Calculated properties

Formula, Case, Functional, Remark, Result
amorphous SiO2 film surface with an areal OH density of 4.1/nm², "reaction O-H* + SiH3(nBu) → O-SiH2(nBu)* + H2 (SiH3(nBu) = butylsilane), A = 1.45 nm², P = 10 Pa", transition-state theory on r²SCAN+rVV10, this method missed its lab check on sticking probabilities; one patch of a glass that a learned potential made; the slab has a lower form, "Arrhenius activation energy for reaction from the adsorbed state (250 °C) 1.32 eV; log10 of the frequency factor for reaction of the adsorbed molecule in s⁻¹ at 250 °C 11.2; log10 of the first-order rate constant for reaction of the adsorbed species, in s⁻¹, at 250 °C -1.6; log10 of the reverse rate constant in s⁻¹ at 250 °C -11.5; log10 of the reaction probability at 250 °C -13.1"
β-Si3N4(0001) with 6.0 OH and 6.0 NH per nm², "reaction O-H* + HfCp(OMe)3 → O-Hf(C5H5)(OMe)2* + MeOH (HfCp(OMe)3 = (cyclopentadienyl)trimethoxohafnium), 1.50 nm² cell, gas at 10 Pa", transition-state theory on rev-vdW-DF2//r²SCAN+rVV10, this method missed its lab check on sticking probabilities; the slab has a lower form, "Arrhenius activation energy for reaction from the adsorbed state (250 °C) 0.25 eV; log10 of the first-order rate constant for reaction of the adsorbed species, in s⁻¹, at 250 °C 10.6; log10 of the reverse rate constant in s⁻¹ at 250 °C 7.7; log10 of the reaction probability at 250 °C -2.0"